Compound, Space group, Case, Theory, Remark, Result
Mg₄ZnSeTe₄, "Cm, #8", under biaxial strain of +2.25% in the (001) plane, DFT-r2SCAN, -, hole effective mass (harmonic mean over directions) 0.495 m0; strain energy 5.410 meV atom⁻¹; mean in-plane stress σ_∥ (positive = tensile) 1.222 GPa
CaBiSbB2O7, R3, -, DFT-r2SCAN, -, hole effective mass (harmonic mean over directions) 2.489 m0
monoclinic Ba₂BiTaO₆, -, under biaxial strain of -3% in the (010) plane, HLE16, -, hole effective mass (harmonic mean over directions) 0.435 m0
CdMgSeTe, "R3m, #160", -, DFT (LDA), -, hole effective mass (harmonic mean over directions) 0.252 m0; G_VRH 13.65 GPa; VRH Young's modulus 37.57 GPa; second-order elastic constant C11 76.77 GPa; second-order elastic constant C12 42.13 GPa
CH₄N₂Se, "P4̄2₁m, #113", -, HSE12s, doubtful, hole effective mass (harmonic mean over directions) 2.256 m0
C16H10ZnN4O2, P-1, at 6 GPa, N12, -, hole effective mass (harmonic mean over directions) 1.706 m0
KGeP, "P6₃mc, #186", -, DFT-r2SCAN, -, hole effective mass (harmonic mean over directions) 0.401 m0
Cd₃Be₂STe₄, "Cm, #8", -, r2SCAN+D3(BJ), doubtful, hole effective mass (harmonic mean over directions) 0.325 m0
Y₂LaScS₆, "C2/m, #12", -, DFT-PBEsol, -, hole effective mass (harmonic mean over directions) 0.490 m0
CaAl2ZrO6, R3, -, DFT-PBEsol, -, hole effective mass (harmonic mean over directions) 1.787 m0
Ba₂LuBiO₆, "C2/m, #12", -, sX-LDA, doubtful, hole effective mass (harmonic mean over directions) 0.926 m0
SrHfN₂O₈, "P3̄, #147", -, DFT-r2SCAN, -, hole effective mass (harmonic mean over directions) 1.725 m0
GaSbO₄, "Pnc2, #30", -, DFT (LDA), doubtful, hole effective mass (harmonic mean over directions) 2.549 m0
C10H4Br2N4S4, P21/c, at 4 GPa, DFT (LDA), -, hole effective mass (harmonic mean over directions) 1.012 m0
C₆H₁₆I₂N₂Pd, "C2/c, #15", at p = 4 GPa, r2SCAN+rVV10, doubtful, hole effective mass (harmonic mean over directions) 1.570 m0
KAlTe₂, "P4₂/m, #84", under biaxial strain of +3% in the (001) plane, SOGGA, -, hole effective mass (harmonic mean over directions) 0.888 m0; strain energy 2.745 meV atom⁻¹; mean in-plane stress σ_∥ (positive = tensile) 0.307 GPa
C₁₄H₄S₁₂, "P1̄, #2", under biaxial strain of -3% in the (001) plane, r2SCAN+D3(BJ), doubtful, hole effective mass (harmonic mean over directions) 1.498 m0
C18H16S2, P21/c, -, optB88-vdW, doubtful, hole effective mass (harmonic mean over directions) 2.910 m0
antiperovskite Sr₃GeO, "Pnma, #62", under biaxial strain of +1.5% in the (001) plane, DFT-r2SCAN, -, hole effective mass (harmonic mean over directions) 0.230 m0; strain energy 3.159 meV atom⁻¹; mean in-plane stress σ_∥ (positive = tensile) 1.358 GPa
Na₃MoO₄, "I4̄2m, #121", -, DFT-PBEsol, doubtful: the gap is so narrow that the bands may be inverted, hole effective mass (harmonic mean over directions) 4.024 m0
MgCdCl2, C2/m, -, TASK, -, hole effective mass (harmonic mean over directions) 0.372 m0
C₂₈H₃₀O₂S₂, "P1̄, #2", at p = 3 GPa, r2SCAN+D4, doubtful: the cell isn't fully relaxed, hole effective mass (harmonic mean over directions) 1.555 m0
RbCdCl₂Br, "P4/mmm, #123", -, DFT (LDA), -, hole effective mass (harmonic mean over directions) 0.524 m0
BiSbSe₃, -, free-standing 2D crystal, r2SCAN+rVV10, -, hole effective mass (harmonic mean over directions) 0.646 m0
Be₃N₂, "P6₃/mmc, #194", under biaxial strain of +3% in the (0001) plane, rSCAN, -, hole effective mass (harmonic mean over directions) 0.767 m0; strain energy 20.63 meV atom⁻¹; mean in-plane stress σ_∥ (positive = tensile) 15.69 GPa
Rb₃KCu₂Sb₂, "Pm, #6", -3.6% strain applied along the [100] axis, DFT-r2SCAN, doubtful, hole effective mass (harmonic mean over directions) 1.948 m0
NaCu₃ZrSe₂S₂, "Cmm2, #35", -, DFT-r2SCAN, -, hole effective mass (harmonic mean over directions) 0.815 m0; median optical excitation energy 5.419 eV
C₂₆H₁₆O₂, "P2₁/c, #14", at p = 1.5 GPa, r2SCAN+D4, -, hole effective mass (harmonic mean over directions) 1.545 m0
BaCa₃O₁₂, "C2, #5", -, mBJ, -, hole effective mass (harmonic mean over directions) 3.711 m0
KLiWO₄, "I4̄, #82", -, DFT-HSE06, doubtful, hole effective mass (harmonic mean over directions) 5.626 m0
SrHfSb₂O₈, "P3̄, #147", lattice parameters set to SrHfP₂O₈ values, DFT (LDA), doubtful, hole effective mass (harmonic mean over directions) 1.960 m0
YSc₄GaN₆, "P2/m, #10", +4.5% strain applied along the [100] axis, DFT-PBEsol, doubtful: the gap is so narrow that the bands may be inverted, hole effective mass (harmonic mean over directions) 0.320 m0